[r²SCAN+U] LaCeTeF₄ in R3m: bulk elastic modulus = 92 GPa